Computed values

r2SCAN+rVV10 gives the reaction C=C + NH3 → C(NH2)-CH of one molecule with one C=C bond in hydrogenated amorphous carbon (a-C:H) with 36% H (modelled as C96H54) (at one 1.35 Å bond picked as typical, with the attacked C bonded to 3 C, and the double bond's other C to 1 H and 2 C at angles of 120° and 124° to the bond, in the product) (remark: the glass is a bond-switching model) a Bader charge of the attacked C of 0.37 e, a Bader charge of the double bond's other C of 0.05 e, a Bader charge of the molecule's N of -1.14 e and a Bader charge of the transferred H of 0.00 e.